DFT results

[rev-vdW-DF2] (0001)-oriented β-Si3N4 with 6.0 NH2 and 6.0 NH surface species per nm², band of the symmetric N-H stretch of weakly hydrogen-bonded NH2 bonded to Si (2 modes per cell) at the reacting site before the step N-H* + SiMe3Cl → N-SiMe3* + HCl, A_cell = 1.5 nm² (remark: such values missed their lab check in r2SCAN+rVV10): intensity-weighted mean harmonic frequency = 3391 cm⁻¹
[r²SCAN] amorphous In-Zn oxide (In:Zn = 1:1), O atom (bonded to 3 In and 1 Zn at 2.02 to 2.31 Å), defect-free, quenched sample 2 (remark: such values missed their lab check; a learned potential made the glass): C_Q(¹⁷O) = -1.92 MHz, EFG asymmetry parameter η = 0.70
[r2SCAN with semicore states] a-In2O3, O atom (bonded to 3 In at 2.08 to 2.10 Å), melt-quench model no. 4, without defects (remark: such values missed their lab check; a learned potential made the glass): C_Q(¹⁷O) = 4.33 MHz
[r2SCAN+rVV10] clean Cu(111) surface after uptake of 13.7 Cl atoms/nm², A = 0.66 nm² per surface cell (remark: a rebuilt layer, which a real surface needn't reach): number of cleaved back bonds in the supercell = 23
[r2SCAN+rVV10//rev-vdW-DF2] reaction Ir(MeCp)(chd)* + O* → Ir(MeCp)* + cyclo[CH(O)CHCH2CH2CHCH]* on Ir(111) precovered with 7.4 O per nm², 1.61 nm² cell, chd: 1,3-cyclohexadiene (remark: the same calculation in rev-vdW-DF2 missed its lab check on clean surfaces' barriers; an adsorbed state may be short-lived; the path may rise further; only an estimate, as no saddle converged): activation barrier with respect to the separately adsorbed reactants = 1.37 eV
[r2SCAN-D4//ωB97X-D3(BJ)] gas-phase DEA channel GaH(AsH3) + e⁻ → GaH⁻ + AsH3 (remark: not checked against measurements): thermodynamic energy threshold E_thr at 0 K = -0.06 eV
[LAK on r2SCAN geometries] reduced-density amorphous InGaZnO4 (ρ = 5.24 g cm⁻³), Zn atom (bonded to 3 O; to 4 O without the defect; 3.02 Å from the defect) at an O vacancy (charge 0; the missing O was bonded to 1 In, 1 Ga and 1 Zn; nearest metals Ga at 1.5 Å, In at 1.9 Å, Zn at 3.0 Å, Zn at 3.4 Å and Zn at 3.7 Å) (remark: such values missed their lab check; a learned potential made the glass): ⁶⁷Zn quadrupole coupling constant (C_Q) = 48.7 MHz
[r2SCAN-D4//PBE0-D3(BJ)] the gas-phase reaction [La(SiMe3)3]2 → 2 La(SiMe3)3 (remark: not checked against measurements): dissociation enthalpy (T = 298 K) = 327.8 kJ/mol